Compound; Case; Method; Remark; Result
gaseous ZrO2⁺; doublet, cation of: zirconium dioxide; ωB97X-D3(BJ); -; zero-point energy 0.116 eV
the reaction CH3NC(CH3)NCH2* → CH3NC(CH3)NCH* + H* on Al/Co-terminated CoAl(110); -; r2SCAN+rVV10//rev-vdW-DF2; "not checked against measurements; the slab's lower magnetic state isn't used"; reaction energy with each species adsorbed separately -0.44 eV